Calculated properties

Task: estimate the r2SCAN result for FeIr2W (P4/mmm).
Answer: electronic density of states near the Fermi level (within about 0.4 eV) 0.562 states/eV per atom

Task: estimate the PBEsol+DMFT result for substitutional Cr on the Y site (Cr_Y) (15-fold site) in Mn5Si3-type Si3Y5 (1 in 20).
Answer: largest long-lived d-shell local moment in the paramagnetic state 4.402 Bohr magnetons and largest unscreened (instantaneous) d-shell local moment 4.482 Bohr magnetons

Q: What does MACE-MPA-0 (machine-learned potential) give for Y substituting for Zr in Zr4RhGe (I422) (1 in 16)?
A: The substitutional energy is 0.4 eV.

Q: What does PET-OMat-S+D3(BJ) (machine-learned potential) give for the neutral Sn vacancy (V_Sn) (site 2 of 2) in HfS8Sn2Zr (P2/m) (24-atom cell, from the pure elements)?
A: The ΔE_f is 4.4 eV.

Q: What does PET-OMat-S (machine-learned potential) give for Ir4CoRu4 (Imm2)?
A: The formation energy is 0.0 eV atom⁻¹.

Task: estimate the vdW-DF-cx result for substitutional Y on the Ti site (Y_Ti) in osbornite (NTi) (1 in 16).
Answer: electronic density of states near the Fermi level (within about 0.4 eV) 0.392 states/eV per atom

Q: What does PET-OMAD-S (machine-learned potential) give for PTa(100) (I41md) (8.3 Å film)?
A: The γ_surf is 3.0 J/m2.

Task: estimate the LDA result for Al2Co3Nb (P4/mmm) (remark: doubtful: it includes the strain energy of another functional's geometry).
Answer: formation energy -0.5 eV atom⁻¹

Task: estimate the PBEsol result for AlGa2Pt2 (P-3m1).
Answer: C33 285.3 GPa, C44 51.57 GPa, isotropic Poisson ratio (VRH) 0.337, longitudinal acoustic velocity (polycrystalline average) 4.520 km s⁻¹, transverse elastic wave velocity in the polycrystal 2.240 km s⁻¹ and Debye temperature derived from elastic moduli 296.6 K

Q: What does r2SCAN give for alpha-Sr2VO4 (I4/mmm)?
A: The electronic density of states near the Fermi level (within about 0.2 eV) is 0.281 states/eV per atom, the spin polarization ratio near the Fermi energy is 96.90 % and the maximum local spin moment is 0.857 Bohr magnetons.

Task: estimate the LAK result for Mg2N2Zn(100) (I4/mmm) (9.4 Å film).
Answer: workfunction 3.5 eV

Task: estimate the r2SCAN+SOC result for substitutional As on the P site (As_P) in CaCu2P2 (I4/mmm) (1 in 18).
Answer: electronic density of states near the Fermi level (within about 0.4 eV) 0.247 states/eV per atom

Q: What does r2SCAN give for Ag2BiSnTe4 (P2/m)?
A: The electronic density of states near the Fermi level (within about 0.4 eV) is 0.274 states/eV per atom.

Q: What does vdW-DF2 give for an ultrathin sheet of HfSeTe (P-3m1) (3 layers)?
A: The electronic density of states near the Fermi level (within about 0.2 eV) is 0.139 states/eV per atom.

Q: What does optB88-vdW give for substitutional Ga on the Ge site (Ga_Ge) in Al2BaGe2 (I4/mmm) (1 in 10)?
A: The electronic density of states near the Fermi level (within about 0.4 eV) is 0.292 states/eV per atom.

Q: What does r2SCAN give for substitutional Cr on the Nb site (Cr_Nb) in KNbO3 (P4mm) (16.7% Cr) (remark: doubtful: the cells may differ in a second way, such as a distortion that only some of them made, so their differences needn't come from the stated change)?
A: The length of lattice vector a is 3.946 Å, the c lattice constant is 4.126 Å and the atomic volume change ΔΩ/Ω_0 is -0.979 %.